Simulation summary

Within HSE12, the K2MnGeF6 (10-10) surface [R-3, No. 148] (3.5 Å thick layer) is found to have an electron affinity of 1.28 eV.

Within GGA-PBEsol, the (001) surface of CdAs2 [P41212] (15.4 Å film) is found to have an electron affinity of 3.54 eV.

A sheet of GaSe2 [P-1] (4 layers) was studied in TASK, where its electron affinity equals 3.57 eV.

The (010) surface of BaAgVTe3 [P21/m] (8.5 Å film) was studied in HISS, where its electron affinity equals 4.68 eV.

the MgAgInSe3 (010) surface [Cm, No. 8] (4.2 Å thick layer) was studied in TASK, where its electron affinity equals 3.00 eV.

Within vdW-DF, the fluorite-type HgF2 (110) surface (15.7 Å thick layer) is found to have an electron affinity of 6.06 eV.

the CuHgSI (100) surface [Pna2_1, No. 33] (10.6 Å thick layer) was studied in r²SCAN, where its electron affinity equals 4.00 eV.

the BaAs2P (001) surface [C2/m, No. 12] (9.0 Å thick layer) was studied in HSEsol, where its electron affinity equals 2.11 eV.